With HSE06 on r2SCAN geometries, we obtain for a Ga atom (bonded to 4 O; 3.73 Å from the defect) at an O vacancy holding two H (charge +2; as one H on metal and a hydroxyl; the missing O was bonded to 2 In and 2 Ga; nearest metals Ga at 1.8 Å, In at 2.0 Å, Ga at 2.4 Å, In at 2.6 Å and In at 3.7 Å) in amorphous InGaZnO4 cooled from the melt at 270 K/ps (remark: such values missed their lab check; a learned potential made the glass) a ⁷¹Ga quadrupole coupling constant (C_Q) of 18.3 MHz.

With HSE06 ΔSCF on r2SCAN+rVV10 geometries, we obtain for an N atom (bonded to 2 H and C, and to Si of the surface) of intact adsorbed aniline on surface of dried amorphous SiO2, with exposed Si atoms under strain and 1.4 free OH per square nanometre (coverage 0.69 per nm²) (remark: its lab check passed, but had no case like this; one small patch, and a learned potential made the glass; the surface is metastable, as it has a lower form) a binding energy Eb of the nitrogen 1s level with respect to the vacuum level of the surface without adsorbates (calibrated to one measured line) of 407.69 eV.